Formula, Space group, Functional, Result
Zr2TiNiPd3As4, Pm, r2SCAN, mean Zr Bader volume 13.8 Å³; mean Ti Bader volume 11.1 Å³; mean Ni Bader volume 13.5 Å³; mean Pd Bader volume 18.4 Å³; mean As Bader volume 20.9 Å³
LiMnAlO4, Imma, r2SCAN+U, mean Li Bader volume 3.0 Å³; mean Mn Bader volume 6.7 Å³; mean Al Bader volume 3.2 Å³; mean O Bader volume 13.0 Å³
C5H11N, P21/c, r2SCAN+rVV10, mean C Bader volume 8.1 Å³; mean H Bader volume 6.7 Å³; mean N Bader volume 12.5 Å³
Ba2Rh2Ga3, C2/m, r2SCAN, mean Ba Bader volume 27.5 Å³; mean Rh Bader volume 23.3 Å³; mean Ga Bader volume 19.8 Å³
La2NiRh3, R-3m, r2SCAN, mean La Bader volume 19.3 Å³; mean Ni Bader volume 13.9 Å³; mean Rh Bader volume 18.5 Å³
RbAg3Br4, I-42m, r2SCAN+rVV10, mean Rb Bader volume 25.8 Å³; mean Ag Bader volume 23.7 Å³; mean Br Bader volume 32.8 Å³
La3TeI7, P3m1, r2SCAN+rVV10, mean La Bader volume 23.3 Å³; mean Te Bader volume 52.3 Å³; mean I Bader volume 53.8 Å³
C12H5CrF10O2P, P-1, r2SCAN+rVV10, mean Cr Bader volume 9.1 Å³; mean H Bader volume 5.7 Å³; mean C Bader volume 8.0 Å³; mean P Bader volume 11.5 Å³; mean O Bader volume 19.6 Å³; mean F Bader volume 14.3 Å³